DFT results

- KNaNdTaO5 (space group P4/nmm), Na on K's site: r2SCAN with HSE06 band edges number of unpaired electrons in the +1 charge state 1, number of unpaired electrons in the 0 charge state 0.00
- BaIn2Se4 (space group Fddd), F-on-Se substitution, site 32h at 0.0 0.09 0.25: r2SCAN+rVV10 with HSE06 band edges number of unpaired electrons in the +1 charge state 0.00, number of unpaired electrons in the 0 charge state 1, number of unpaired electrons in the -1 charge state 0.00
- Rb2Cu2TiS4 (space group P42/mcm), F-on-S substitution: r2SCAN with HSE06 band edges (remark: further charges may be stable) number of unpaired electrons in the +1 charge state 0.00, number of unpaired electrons in the 0 charge state 1
- indium arsenide, interstitial Al atom: r2SCAN+rVV10 with HSE06 band edges (remark: further charges may be stable) number of unpaired electrons in the +3 charge state 0.00, number of unpaired electrons in the +2 charge state 1
- beta-silver metavanadate (space group Cm), Cl-on-O substitution, site 2a at 0.43 0 0.85: r2SCAN with HSE06 band edges (remark: further charges may be stable) number of unpaired electrons in the +1 charge state 0.00, number of unpaired electrons in the 0 charge state 1
- Ba6SnNb4O18 (space group R-3m), Sn vacancy: r2SCAN with HSE06 band edges number of unpaired electrons in the +2 charge state 0.00, number of unpaired electrons in the +1 charge state 1, number of unpaired electrons in the -4 charge state 0.00
- CdZnTe2 (space group P3m1), Te on Zn's site: r2SCAN+rVV10 with HSE06 band edges (remark: further charges may be stable) number of unpaired electrons in the +1 charge state 1, number of unpaired electrons in the 0 charge state 0.00, number of unpaired electrons in the -2 charge state 0.00
- Sr2NbN3 (space group C2/c), interstitial N: r2SCAN with HSE06 band edges (remark: further charges may be stable) number of unpaired electrons in the +3 charge state 0.00, number of unpaired electrons in the +1 charge state 0.00, number of unpaired electrons in the 0 charge state 1, number of unpaired electrons in the -1 charge state 0.00, number of unpaired electrons in the -3 charge state 0.00
- Na8Ga2O7 (space group P21/c), O vacancy, site 4e at 0.04 0.65 0.61: r2SCAN with HSE06 band edges (remark: further charges may be stable) number of unpaired electrons in the +2 charge state 0.00, number of unpaired electrons in the +1 charge state 1, number of unpaired electrons in the 0 charge state 0.00
- chalcopyrite BeSiAs2 (space group I-42d), Si vacancy: r2SCAN with HSE06 band edges (remark: further charges may be stable) number of unpaired electrons in the +2 charge state 0.00, number of unpaired electrons in the +1 charge state 1, number of unpaired electrons in the 0 charge state 0.00, number of unpaired electrons in the -3 charge state 1
- thorium nitride bromide (space group P4/nmm), Nb-on-Th substitution: r2SCAN+rVV10 with HSE06 band edges number of unpaired electrons in the +1 charge state 0.00, number of unpaired electrons in the 0 charge state 1
- Ta2O3(TeO3)2 (space group P21/c), Sb-on-Te substitution, site 4e at 0.13 0.64 0.82: r2SCAN with HSE06 band edges number of unpaired electrons in the +1 charge state 0.00, number of unpaired electrons in the 0 charge state 1, number of unpaired electrons in the -1 charge state 0.00